Formula & Case & Theory & Remark & ΔE$_{mix}$ vs. isostructural 2D Pt$_3$S$_2$Se$_4$ and 2D Pt$_3$Te$_2$Se$_4$ [meV per atom] \\
\hline
Pt₃TeSSe₄ & two-dimensional crystal & WC & doubtful: it includes the strain energy of another functional's geometry & 13.34 \\